Calculated properties

Calculations on LiSb3O4F2 (space group Amm2, no. 38) with r2SCAN meta-GGA yield a density of 4.998 g/cm³, a mean distance to the nearest neighbour of 2.130 Å, a lattice constant a of 5.167 Å, a lattice constant b of 5.175 Å and a mean distance from the F site to its first shell of neighbours of 3.476 Å.
Calculations on PNO (space group P-4, no. 81) with r2SCAN meta-GGA yield a density of 2.712 g/cm³, a mean distance to the nearest neighbour of 1.540 Å, a lattice constant a of 4.625 Å, a lattice constant c of 6.983 Å and a shortest distance from P to another atom of 1.532 Å.
Calculations on SbGaAlAs3 (space group C2221, no. 20) with r2SCAN meta-GGA yield a density of 4.851 g/cm³, a mean distance to the nearest neighbour of 2.525 Å, a lattice constant a of 5.490 Å, a lattice constant b of 18.22 Å, a lattice constant c of 6.067 Å and a mean distance from the Sb site to its 4 nearest neighbours of 2.748 Å.
Calculations on Sc6Zn2Al3In (space group I4mm, no. 107) with r2SCAN meta-GGA yield a density of 4.232 g/cm³, a mean distance to the nearest neighbour of 2.911 Å, a lattice constant a of 4.719 Å, a lattice constant c of 21.01 Å, a mean distance from Al to its 14 nearest neighbours of 3.150 Å and a mean distance from In to its 14 nearest neighbours of 3.185 Å.